| crystal | symmetry | case | method | remark | result |
|---|---|---|---|---|---|
| clean tungsten (110) surface | - | reaction HfCp(NMe2)3 → Hf(C5H5)(NMe2)2* + NMe2* (HfCp(NMe2)3 = (cyclopentadienyl)tris(dimethylamido)hafnium) at a full inhibitor layer of trimethylamine (bound by NMe3 → C3H8N* + ½ H2; 3.4 per nm²), less one molecule per cell,, surface cell area 1.48 nm², p = 10 Pa | transition-state theory on optB88-vdW//r²SCAN+rVV10 | not checked against measurements; from a constrained structure, not a true saddle; the final products' energy is unknown; the inhibitors move aside, over an unknown barrier; with estimated vibrations | base-10 logarithm of the per-site net rate in s⁻¹ at 150 °C, assuming no competing reactions -34.5; base-10 logarithm of the per-site net rate in s⁻¹ at 250 °C, assuming no competing reactions -29.3; base-10 logarithm of the per-site net rate in s⁻¹ at 350 °C, assuming no competing reactions -25.7 |
| amorphous InGaZnO_x (In/Ga/Zn molar ratio 2/2/1) | - | Ga atom (bonded to 4 O at 1.82 to 1.92 Å), quenched, defect-free, sample ID 5 | r²SCAN | such values missed their lab check; a learned potential made the glass | quadrupole interaction constant C_Q of the ⁷¹Ga nucleus -19.5 MHz; EFG tensor asymmetry 0.89 |
| Co(0001) with an adatom | - | reaction Co* + 3 CO(g) → Co(CO)3(g) at the added Co atom (originally bonded to 3 Co), 1.31 nm² cell | RPBE//r²SCAN+rVV10 | not checked against measurements | net reaction energy per atom removed -1.58 eV |
| amorphous SiO2 with 4.1 OH per nm² | - | reaction O-H* + SiH3(NiPr2) → O-SiH2(NiPr2)* + H2 (SiH3(NiPr2) = (diisopropylamino)silane), 1.45 nm² cell, gas at 10 Pa | transition-state theory on ωB97M-V//r²SCAN+rVV10 | r2SCAN+rVV10 missed its lab check on sticking probabilities; one patch of a glass that a learned potential made; the adsorbed and transition states count from slightly different forms of the surface; the slab has a lower form; with estimated vibrations | base-10 logarithm of the per-site net rate in s⁻¹ at 150 °C, assuming no competing reactions -11.5; base-10 logarithm of the per-site net rate in s⁻¹ at 250 °C, assuming no competing reactions -9.9; base-10 logarithm of the per-site net rate in s⁻¹ at 350 °C, assuming no competing reactions -8.7; base-10 logarithm of the per-site net rate in s⁻¹ at 450 °C, assuming no competing reactions -7.9 |
| tetragonal dimolybdenum nitride (Mo₂N) | I4₁/amd, no. 141 | Ag incorporated on the N sublattice | optB86b-vdW on r²SCAN geometries | not checked against measurements; the host's order may not be its lowest; the perfect host can distort, which makes this less sure | E_sol(Ag) vs. bulk Ag and N₂ 7.60 eV |
| Si₄O₅N₂/Si(001) | - | Si atom (bonded to 4 O at 1.62 to 1.63 Å; 1.8 Å from the defect's centre; 4.2 Å into the amorphous Si4O5N2 from the interface) at an N vacancy (charge -1; 3.0 Å into the amorphous Si4O5N2 from the interface) in a stack | HSE06 | one small model of the interface; atoms move off their sites | ground-state Si partial charge from intrinsic atomic orbitals 1.81 e |
| gaseous cymene | - | cymene: p-cymene | PBE0-D3(BJ) | - | magnitude of the electric dipole moment, μ 0.03 D; HOMO energy -6.66 eV; calculated H-L gap 6.50 eV; ZPE 558.0 kJ/mol; entropy S°(T) at T = 298 K 419 J/(mol K) |
| an isolated pair of neutral Li and Ta atoms | - | lowest electronic state found, head-on collision, by centre-of-mass energy | scalar-relativistic Hartree-Fock | not checked against measurements | apsis of the collision at 300 eV 0.533 Å; apsis of the collision at 1000 eV 0.347 Å; apsis of the collision at 3000 eV 0.2182 Å |
| bare Cu(111) | - | F atom (bonded to C; F-C 1.35 Å; one of 2 alike) of intact adsorbed hexafluorobutadiene, coverage 1.14 per nm² | r²SCAN ΔSCF on r²SCAN+rVV10 geometries | not checked against measurements | F 1s binding energy plus the adsorbate-free surface's work function, minus the 1s binding energy of F bonded to C in gaseous C₄F₆ at 1.35 Å from its heavy neighbor -2.22 eV; initial-state part of the F 1s shift (relative to F bonded to C in gaseous C4F6, 1.35 Å from its heavy neighbour, after adding the adsorbate-free surface's work function) 0.42 eV; final-state (screening) part of the F 1s shift (relative to F bonded to C in gaseous C4F6, 1.35 Å from its heavy neighbour, after adding the adsorbate-free surface's work function) -2.64 eV |
| In(OH)₂(H₂O)-NHIn(OH)₂(H₂O) cluster model of InN at the second transition state of indium–nitrogen bond scission by HF₂⁻ in aqueous medium | - | 3 further explicit waters, etchant at 1 mol/L, a path on which the metal first binds the new group; at this point: In-F forms | ωB97M-V/SMD//B3LYP-D4 | - | In-N WBO (bond to leaving group) 0.47; intrinsic atomic orbital (IAO) charge on the In center 1.56 e; IAO-derived partial atomic charge on the N being displaced -1.01 e; Wiberg index of the developing In···F bond 0.09 |
| 3C-SiC | F-43m, no. 216 | bismuth at the carbon position (BiC), +1 charge state, excluding phonon scattering by free carriers | HSE06 (partly with r²SCAN force constants) + T-matrix and Boltzmann transport | the same calculation in r2SCAN missed its lab check on dopants that give free carriers; the defect's scattering is probably a little low; rough, as it's largely extrapolated to long waves | phononic thermal conductivity at 300 K with 1 × 10²¹ defects per cubic centimetre 38.2 W/(m·K) |
| monolayer MoS2, after adsorbing 2.9 Cl per nm² | - | removal of one surface atom as SCl2(g), 1.40 nm² cell | rev-vdW-DF2//r²SCAN+rVV10 | not checked against measurements; a rebuilt layer, which a real surface needn't reach; an upper bound; this coverage is unstable against its neighbours, or a lower structure was missed | lowest-energy removal cost among the sites examined, any ligands taken off the surface 3.27 eV |
| amorphous In-Zn oxide (In:Zn = 1:3) | - | O atom (bonded to 1 In and 3 Zn; 2.59 Å from the defect) at an O vacancy holding one H (charge -1; as H on metal; the missing O was bonded to 3 In and 1 Zn; nearest metals In at 1.7 Å, Zn at 2.0 Å, Zn at 2.2 Å, Zn at 2.7 Å and Zn at 3.0 Å) | LAK on r²SCAN geometries | such values missed their lab check; a learned potential made the glass; it may ionize in a larger cell; metals trap two of the electrons, and in HSE06 such forms are almost never as stable as charge +1 | ¹⁷O quadrupolar coupling constant C_Q 3.33 MHz |
| tetragonal (P42/nmc) phase of Hf₀.₅Zr₀.₅O₂ doped with Sc on 12.5% of cation sites, with 3.12% of the O sites vacant for charge compensation | - | εxx = εyy = 0% referred to the polar phase's (111) plane, this phase's own lowest-energy orientation, one SQS realization, Hf₁₄Zr₁₄Sc₄O₆₂ | r²SCAN+rVV10 | - | ρ 7.788 g/cm³; effective phonon frequency of the polar modes 199 cm-1 |
| an isolated pair of neutral C and Cl atoms | - | lowest electronic state found, head-on collision, by centre-of-mass energy | scalar-relativistic LDA | not checked against measurements | apsis of the collision at 1000 eV 0.3071 Å; apsis of the collision at 3000 eV 0.1783 Å |
| zincblende GaN with 8.33% B cation substitution | - | zero external stress, random alloy modelled by one Ga₄₄B₄N₄₈ SQS | r²SCAN | not checked against measurements | lattice parameter a 4.426 Å |
| tetragonal (P42/nmc) Hf0.5Zr0.5O2 with Ce on 37.5% of the cation sites | - | stress-free, one quasi-random Ce12Hf10Zr10O64 cell | r²SCAN | the same calculation in r2SCAN+rVV10 missed its lab check; the tetragonal cell has distorted in this method | energy relative to the antipolar Pbca phase -20.8 meV per formula unit |
| the aqueous cleavage of the Si-O bond of Si(C3H7)(OH)2-OSiH3 (a cluster model of a low-k film or a silane's monolayer) by water | - | 3 further explicit waters, in pure water, associative path | ωB97M-V/C-PCM//B3LYP-D4 | this method missed its lab check | ΔG of the reactant complex vs. separated reactants (25 °C) 13.5 kJ/mol; relative Gibbs energy of the intermediate adduct (25 °C, separated reactants taken as zero) 115.3 kJ/mol; G(TS2) − ΣG(isolated reactants) for Si–O bond breaking with 2 H transfers at 25 °C 127.9 kJ/mol; Gibbs energy ΔG of the post-reactive complex relative to the reactants at infinite separation (25 °C) 26.4 kJ/mol |
| an extra Al atom in amorphous SiO2 of low density | - | charge +2, Fermi level at mid-gap, mean over cells' lowest sites | DD-PBE0 on r²SCAN geometries | not checked against measurements; the glass is a bond-switching model; charge or spin leaves the guest in some cells | solution energy relative to an isolated Al atom -1.91 eV |
| fully strained (unrelaxed in-plane) epitaxial Al layer on V(100) | - | - | r²SCAN+rVV10 | this method missed its lab check on wetting; the slab's magnetism may be an artefact | energy per atom to add ML 1, referenced to strain-free bulk metal (negative if wetting) -1.17 eV; ΔE per atom for adding monolayer 2 from unstrained bulk metal 0.15 eV; ΔE per atom for adding monolayer 3 from unstrained bulk metal -0.02 eV; Δγ = (EML/sub − E_sub − N E_bulk)/A -2.11 J m⁻²; first-layer binding energy per atom with respect to isolated gas-phase atoms (positive if bound) 4.90 eV; burial energy per atom of the first monolayer, below the substrate's top layer 0.75 eV |
| interstitial molecular O₂ in amorphous gallium zinc oxide (Ga:Zn = 5:1) | - | void-adjacent site, q = 0 geometry: triplet O₂, d(O–Zn) = 2.46 Å, no metal bond on the second O, EF = E_CBM, referenced to gas-phase O₂ | r²SCAN | a learned potential made the glass; not checked against measurements, and a related check on crystals missed; without dispersion; one site in one model | E_f (q = 0) 1.30 eV; E_f (q = -1) 0.39 eV; E_f (q = -2) -0.36 eV |
| third intermediate in the aqueous cleavage of the Si-N bond of Si(NH2)2(OH)-NHSiH3 (a cluster model of silicon nitride) by water (helped by H2SO4) | - | 3 further explicit waters, etchant at 1 mol/L, its parts already together, associative path; at this point: adduct | B3LYP-D4/C-PCM | - | Si–N_LG distance (LG: leaving group) 1.843 Å |
| a 5-layer stack of WSe2 in AbA BcB CaC AbA CaC stacking | - | sites lettered from the bottom, anions in capitals | rev-vdW-DF2 | not checked against measurements | van der Waals gap between the facing atomic planes of layers 1 and 2 from the bottom 3.184 Å; van der Waals gap between the facing atomic planes of layers 2 and 3 from the bottom 3.184 Å; van der Waals gap between the facing atomic planes of layers 3 and 4 from the bottom 3.184 Å; van der Waals gap between the facing atomic planes of layers 4 and 5 from the bottom 3.184 Å |
| monoclinic HfO₂ | P2₁/c, no. 14 | sulfur at the oxygen position (SO), threefold-coordinated O site, neutral charge state, S relaxed off-site, defect concentration 1 × 10²⁰ cm⁻³, directionally averaged | PBEsol (partly with r²SCAN force constants) + T-matrix and Boltzmann transport | the same calculation in r2SCAN missed its lab check; the host's anharmonic force constants fit less well than usual | κ_lat at 300 K with the defects modeled as pure mass disorder 13.0 W/(m·K); κ_lat at 300 K with the defect modeled as a pure force-constant perturbation 11.3 W/(m·K) |
| reaction Ir(acac)* + H* → Ir* + Hacac* on Ir(211) | - | Hacac: acetylacetone (enol), acac: acetylacetonate | rev-vdW-DF2 | a much lower path may exist; DFT didn't follow the whole path | TS Ir···O distance (bond cleavage) 2.10 Å; TS O···H distance (bond formation) 3.98 Å; abs(ν_imag) at the TS, rigid slab 41 cm-1; Q_ads^TS (Bader, net) -0.46 e; ZPE correction to the forward barrier -0.05 eV |
| SnO₂ (P42/mnm) heavily doped with P to 1.1×10²¹ cm⁻³ (4.17% substitution of Sn) | - | neutral dopants in a periodic supercell, undoped r2SCAN lattice parameters, without SOC | r²SCAN | the same calculation in HSE06 missed its lab check | EF relative to the VB edge 2.773 eV; blue shift of the absorption edge 1.179 eV; conduction-electron optical mass m_opt 0.404 m_e; unscreened plasma frequency 1.98 eV |
| interstitial F at the Si-terminated CoSi₂(111)/Ru(0001) coincidence interface | - | lowest-energy site, 1 solute per 0.86 nm², 7:13 coincidence of surface cells, 5.2° rotation, Ru strained 2% and 2% | r²SCAN | an idealized interface, with no sites tried inside the Ru | minimum F-Si distance from the solute 1.73 Å; minimum F-Co distance from the solute 1.93 Å; Bader charge of the F solute -0.95 e; volume of the Voronoi polyhedron around the F solute 12.7 Å^3 |
| reaction 1.321 TaSi2(s) + TaBr5(g) → 0.4643 Ta5Si3(s) + 5/4 SiBr4(g) | - | - | optB88-vdW//rev-vdW-DF2 | this method missed its lab check, putting depositions too far uphill | ZPE-uncorrected reaction energy (electronic energies only) 0.06 eV; reaction free energy at 200 °C with each gas at 1 bar -0.07 eV; reaction free energy at 300 °C with each gas at 1 bar -0.09 eV; reaction free energy at 400 °C with each gas at 1 bar -0.11 eV |
| rutile TiO2 | P42/mnm | Ga on Ti's site, with the pure elements as reservoirs | HSE06 | a hybrid suits this metal reservoir poorly; not checked against measurements | formation energy (EF = Eg/2) 4.77 eV; q minimizing the formation energy E_f(q) at EF = Eg/2 above the VBM -1 e; defect formation energy ΔHD,q (q = +1, EF = EV) 5.64 eV; defect formation energy ΔHD,q (q = -1, EF = EV) 6.48 eV |
| amorphous InGaZnO_x (In/Ga/Zn molar ratio 1/3/6) | - | O atom (bonded to 4 Zn; 3.78 Å from the defect) at an O vacancy holding one H (charge -1; as H on metal; the missing O was bonded to 2 Ga and 2 Zn; nearest metals Ga at 1.3 Å, Zn at 1.8 Å, Zn at 2.0 Å, Zn at 3.1 Å and Ga at 3.6 Å) | r²SCAN | such values missed their lab check; a learned potential made the glass; metals trap two of the electrons, and in HSE06 such forms are almost never as stable as charge +1; includes a lasting rearrangement of the glass | ¹⁷O quadrupolar coupling constant C_Q 1.87 MHz; EFG tensor asymmetry 0.73 |
| polar orthorhombic (Pca21) ZrO2 with Y on 6.25% of the cation sites, Ti on 3.12% of the cation sites and compensating vacancies on 1.56% of the O sites | - | stress-free, one quasi-random Zr29Y2TiO63 cell | r²SCAN | not checked against measurements | lattice parameter a 5.281 Å; cell parameter b 5.092 Å; unit-cell edge c 5.120 Å |
| cubic Al₃Zr | Pm-3m, no. 221 | aluminum-site vacancy (VAl) | PBEsol + dilute-defect thermodynamics with r²SCAN vibrations | the same calculation in r2SCAN missed its lab check on diffusion in compounds | log10 ceq (per lattice site) at 400 °C, stoichiometric composition -5.7; log₁₀ of the thermal-equilibrium defect concentration per lattice site at 400 °C for an 0.2 at.% Al excess -6.8; log₁₀ of the thermal-equilibrium defect concentration per lattice site at 400 °C for an 0.2 at.% Zr excess -4.8 |